Li5Ni4MnO10 (P-1); r2SCAN+U shifted to the HSE06 gap; refractive index extrapolated to infinite wavelength 2.40; high-frequency dielectric constant 5.74; real part of the complex refractive index at 589 nm 2.85; long-wavelength birefringence 0.298; birefringence at 589 nm 0.413; energy at which direct absorption first reaches 1 per micrometre 2.14 eV